{"compound": "Na16Ba6N", "space_group": "Im-3m", "system": "neutral Na vacancy (6-fold site), 46-atom cell, from the pure elements", "method": "vdW-DF-cx", "remark": "doubtful: it includes the strain energy of another functional's geometry", "defect formation energy [eV]": 0.82}
{"compound": "strontium carbonate", "space_group": "P21/m, No. 11", "system": "(0 1 0) surface plane, 7.6 Å thick", "method": "DFT (PBEsol)", "VBM depth below vacuum [eV]": 5.88}
{"compound": "ordered SrSe0.8Te0.2", "space_group": "I4/m, No. 87", "system": "(0 0 1) surface plane, 6.3 Å thick", "method": "MACE-MPA-0 (machine-learned potential)", "surface energy σ [J/m²]": 0.31}
{"compound": "Al1 N3 Sc4", "space_group": "P63/mmc, No. 194", "method": "SOGGA", "density of states N(E) averaged over approximately EF ± 0.4 eV [states/eV per atom]": 0.279}
{"compound": "Co1 Fe1 Si1", "space_group": "Pnma, No. 62", "system": "(0 1 0) surface plane, 3.7 Å thick", "method": "HISS", "remark": "doubtful: it includes the strain energy of another functional's geometry", "surface energy σ [J/m²]": 1.00}
{"compound": "In3 La3 Mg1 Sr1", "space_group": "R3m, No. 160", "method": "vdW-DF-C09", "remark": "doubtful: it includes the strain energy of another functional's geometry", "formation energy per atom [eV atom⁻¹]": -0.41}
{"compound": "CrB-type tantalum monoboride", "system": "Cl incorporated on the B sublattice (Cl(B)), Cl doping level: 7.14%", "method": "DFT (r2SCAN)", "density of states N(E) averaged over approximately EF ± 0.4 eV [states/eV per atom]": 0.277}
{"compound": "Si3 V1 W4", "space_group": "I4/mcm, No. 140", "system": "(1 0 1) surface plane, 10.7 Å thick", "method": "HSE12s", "electron work function [eV]": 4.51}
{"compound": "ordered Sn0.25Ge0.75Se0.25Te0.75", "space_group": "Cm, No. 8", "system": "neutral vacancy on the Te sublattice (V(Te)) (next to 4 Ge and 2 Sn), 48 atoms per supercell, pure elements as reference", "method": "hybrid DFT (HSE06)", "defect formation energy [eV]": 2.17}
{"compound": "ordered LaZnAl0.5In0.5", "space_group": "Cm, No. 8", "method": "MACE-MPA-0 (machine-learned potential)", "Debye temperature from elastic wave velocities [K]": 252.4}
{"compound": "ordered Ga0.6Al0.4P0.2Sb0.8", "space_group": "R3m, No. 160", "system": "(11-20) surface plane, 8.5 Å thick", "method": "DFT (PBEsol)", "electron affinity χ [eV]": 4.12}
{"compound": "Al5 Pt11", "space_group": "P2/m, No. 10", "system": "neutral vacancy on the Pt sublattice (V(Pt)) (site 5 of 7), supercell of 32 atoms", "method": "r2SCAN+SOC", "density of states N(E) averaged over approximately EF ± 0.4 eV [states/eV per atom]": 0.353}